Computed values

a-TiO2 with an OH site density of 4.1 sites/nm², reaction [C5H6N]* + Ru(tmm)(CO)3 → [C5H6N]Ru(tmm)(CO)2* + CO (Ru(tmm)(CO)3 = tricarbonyl(trimethylenemethane)ruthenium) at a full inhibitor layer of pyridine (bound by pyridine + H* → C5H6N*; 1.4 per nm²), less one molecule per cell,, 1.46 nm² supercell, gas pressure 10 Pa
functional: transition-state theory on r2SCAN+rVV10
remark: not checked against measurements; an unconfirmed saddle; one patch of a glass that a learned potential made; with estimated vibrations
log10 of the prefactor of the reaction from the adsorbed state in s⁻¹ (250 °C): 12.7
log10 of the rate constant of the reaction from the adsorbed state in s⁻¹ (250 °C): -7.3

clean Mo(110), reaction C4H10O3P* + H2O → BuPO3H2 + OH* at a full inhibitor layer of butylphosphonic acid (bound by BuPO3H2 → PC4H10O3* + ½ H2; 5.9 per nm²), 1.54 nm² of surface per supercell
functional: r2SCAN+rVV10
remark: this method missed its lab check on layers' densities and losses
reaction energy (from the separated reactants to the adsorbed products): 0.48 eV
reaction energy (from the separated reactants to the separated products): 0.85 eV
reaction energy (from the separated reactants to the separated products, with the surface annealed): 0.53 eV
desorption energy of the gaseous product: 0.37 eV

GaN, Va_{Ga}-Al_{Ga}, charge -1, spin 1, about C1 symmetry, nucleus: Al with 4 N at 1.80 to 1.92 Å, part of the defect, 3.87 Å from the atom with the most spin
functional: DD-PBE0 on HSE06 geometries
quadrupole coupling eQVzz/h of ²⁷Al: -8.36 MHz
net spin on the atom (in its Voronoi cell): -0.001 electrons

hexagonal La2O3 (P-3m1), Al on La's site, charge -1, spin 1/2, about Cs symmetry, nucleus: La with 7 O at 2.34 to 2.88 Å, 3.74 Å from the atom with the most spin
functional: HSE06
remark: the cell is far too small for this state
net spin on the atom (in its Voronoi cell): 0.106 electrons
net s spin on the atom (in its PAW sphere): 0.001 electrons
net p spin on the atom (in its PAW sphere): 0.004 electrons
net d spin on the atom (in its PAW sphere): 0.045 electrons
net f spin on the atom (in its PAW sphere): 0.009 electrons

tetragonal Zr2Zn (I4/mmm), r²SCAN geometry
functional: HSE06
remark: the lattice has imaginary phonons at 295 K in one or more functionals
ballistic conductance per area (across the (001) plane): 0.392 ×10¹⁵ S/m²
ballistic conductance per area (across the (100) plane): 0.613 ×10¹⁵ S/m²
ballistic conductance per area (across the (110) plane): 0.584 ×10¹⁵ S/m²
ballistic conductance per area (across the (101) plane): 0.602 ×10¹⁵ S/m²
ballistic conductance per area (across the (111) plane): 0.580 ×10¹⁵ S/m²

a bilayer of WSSe (S-W-Se from the bottom) on MoSe2 sliding from AbA BaB to AbA CbC stacking, sites lettered from the bottom, anions in capitals, strained to a common lattice
functional: optB86b-vdW
remark: not checked against measurements; sensitive to the choice of valence shells
interlayer binding energy (in AbA BaB stacking): 25.00 meV/Å²
sliding barrier (out of AbA BaB stacking): 22.79 meV per unit cell
sliding barrier per area (out of AbA BaB stacking): 2.477 meV/Å²
sliding barrier (out of AbA CbC stacking): 5.97 meV per unit cell
peak interlayer shear stress (out of AbA BaB stacking): 547 MPa

gaseous IrS3, name: iridium trisulfide
functional: ωB97M-V//ωB97X-D3(BJ)
remark: not checked against measurements; spin-contaminated
vertical electron affinity: 3.26 eV
adiabatic electron affinity: 3.33 eV
anion vertical detachment energy: 3.41 eV

amorphous As2Se3, reaction As-Se + H2O → As-OH + H-Se of one molecule with one As-Se bond, at one 2.5 Å bond picked as typical, with the attacked As bonded to 3 Se, and the leaving Se to 2 As at an angle of 88° to the bond
functional: r2SCAN+rVV10
remark: this method missed its lab check on reaction energies; a learned potential made the glass; the attacked bond doesn't fully break
free energy of reaction (each gas at 1 bar, 25 °C): 1.17 eV
free energy of reaction (each gas at 1 bar, 400 °C): 1.74 eV
free energy of reaction (each gas at 1 bar, 900 °C): 2.45 eV